Calculated properties

DFT (PBEsol) run on orthorhombic Y₇Ni₂TeSe (space group #44), -0.5% [001] uniaxial strain finished: energy relative to the unstrained cell = 0.115 meV/atom, uniaxial stress, positive in tension = -0.347 GPa